Within PET-OMat-S (machine-learned potential), CsKNa2Te2 [P4mm] is found to have a lowest zone-center optical phonon frequency (negative if imaginary) of 48.69 1/cm.
cubic AgTeF₆ [Fm-3m] was studied in WC, where its computed electronic band gap equals 0.00 eV.
Within HSE06, tetragonal NbRu₂Cu [P4/mmm] is found to have an average volume per atom of 13.8 Å^3/atom.
Mn2FeNi [Pmm2] (at 6 GPa) was studied in PBEsol, where its average volume per atom equals 10.0 Å^3/atom.
Within HSE12s, monoclinic MgSnPbAs₂ [Cm] is found to have an electronic DOS in a window of about ±0.4 eV centered on the Fermi energy of 0.209 states/eV per atom and an excess enthalpy over a mechanical mixture of R-3m MgSn₂As₂ and R-3m MgPb₂As₂ of 3.714 meV per atom.
cubic SrAu₅ [F-43m] was studied in PBEsol, where its lowest zone-center optical phonon frequency (negative if imaginary) equals 38.30 1/cm, its λ equals 0.373 and its electron mean free path at 300 K equals 8.736 nm.
Within r²SCAN, orthorhombic Al₃AsSb₂ [Imm2] (at 4.5 GPa) is found to have a computed electronic band gap of 1.21 eV.
Within r²SCAN+D3(BJ), Ba2CdO3 [C2/c] (remark: doubtful) is found to have a hole eff. mass (directional harmonic avg.) of 2.150 mₑ.
Within PBEsol, tetragonal VPd [P4/nmm] is found to have an electronic DOS in a window of about ±0.4 eV centered on the Fermi energy of 0.999 states/eV per atom and a maximum zone-centre vibrational frequency of the computational cell of 261.2 1/cm.
Within PET-OMat-S (machine-learned potential), rhombohedral AuBiS₂ [R-3m] (-1.5% biaxial strain in the (0001) plane) is found to have an average volume per atom of 29.1 Å^3/atom.
MgHf2C [R-3m] was studied in optB88-vdW, where its electronic DOS in a window of about ±0.2 eV centered on the Fermi energy equals 0.452 states/eV per atom, its Fermi-surface average of v_F equals 3.707 10⁵ m/s and its ΔE relative to P63/mmc equals -20.35 meV per atom.
trigonal Ca₂Ni₃ [P-3m1] (on the lattice of Sr2Ni3) was studied in HSE06, where its electronic DOS in a window of about ±0.2 eV centered on the Fermi energy equals 0.666 states/eV per atom.
rhombohedral AgLaPtAu [R3m] was studied in PBEsol, where its average volume per atom equals 21.6 Å^3/atom.
Within MACE-MPA-0 (machine-learned potential), tetragonal Mg₂SiGeAs₄ [I-4] (remark: without LO-TO splitting) is found to have a highest optical phonon frequency at Γ of 359 1/cm.
tetragonal CuInTe₂ [I-42d] (-1% biaxial strain in the (110) plane) was studied in r²SCAN, where its total energy per atom referenced to zero strain equals 1.745 meV per atom and its mean in-plane stress (negative in compression) equals -0.927 GPa.
Within PET-OMat-S (machine-learned potential), hexagonal Ti₃AuN [P6₃/mmc] is found to have a lowest zone-center optical phonon frequency (negative if imaginary) of 29.82 1/cm.